Calculated properties

When cleavage of the Mo(CO)4(N2)–CO bond in gas-phase Mo(CO)5(N2) is calculated with PBE0-D3(BJ)//ωB97X-D3(BJ) (remark: not checked against measurements), the bond dissociation energy at 0 K is 1.69 eV.
We ran r2SCAN-D4//ωB97X-D3(BJ) on the gas-phase dissociation Mg(iPr-amd) → Mg + iPr-amd (iPr-amd: N,N'-diisopropylacetamidinato) (remark: not checked against measurements) and found that its bond dissociation energy at 0 K is 2.64 eV.
When the dissociation of C6HF5 into C6F5 and H in the gas phase (parent molecule: pentafluorobenzene) is calculated with B2GP-PLYP-D3(BJ)//ωB97X-D3(BJ) (remark: not checked against measurements), the bond dissociation energy at 0 K is 5.07 eV.
When the gas-phase dissociation isoprene → CH3CCH2 + C2H3 (parent molecule: 2-methyl-1,3-butadiene) is calculated with r2SCAN-D4//ωB97X-D3(BJ) (remark: not checked against measurements), the bond dissociation energy at 0 K is 4.44 eV.
When the gas-phase dissociation SiMe2(SiMe3) → SiMe2 + SiMe3 is calculated with CCSD(T)//ωB97X-D3(BJ) (remark: not checked against measurements), the bond dissociation energy at 0 K is 2.35 eV.
We ran r2SCAN-D4//ωB97X-D3(BJ) on the gas-phase dissociation AlH(NHtBu) → AlH + NHtBu (remark: not checked against measurements) and found that its bond dissociation energy at 0 K is 2.97 eV.
We ran ωB97M-V//ωB97X-D3(BJ) on the dissociation of SnCl2I into SnClI and Cl in the gas phase (remark: not checked against measurements) and found that its bond dissociation energy at 0 K is 2.01 eV.
When the gas-phase dissociation Mg(CF3)Cl → Mg(CF3) + Cl is calculated with PBE0-D3(BJ)//ωB97X-D3(BJ) (remark: not checked against measurements), the bond dissociation energy at 0 K is 4.60 eV.
When the dissociation of RuO2F2 into RuOF2 and O in the gas phase is calculated with PBE0-D3(BJ)//ωB97X-D3(BJ) (remark: not checked against measurements), the bond dissociation energy at 0 K is 3.49 eV.
We ran B2GP-PLYP-D3(BJ)//ωB97X-D3(BJ) on the gas-phase dissociation Ti(OH)4 → Ti(OH)3 + OH (remark: not checked against measurements) and found that its bond dissociation energy at 0 K is 4.52 eV.
When the gas-phase dissociation SiH2(SH) → SiH(SH) + H is calculated with PBE0-D3(BJ)//ωB97X-D3(BJ) (remark: not checked against measurements), the bond dissociation energy at 0 K is 2.34 eV.
When cleavage of the Ru(C2H4)(CO)2–CO bond in gas-phase Ru(C2H4)(CO)3 is calculated with PBE0-D3(BJ)//ωB97X-D3(BJ) (remark: not checked against measurements), the bond dissociation energy at 0 K is 1.69 eV.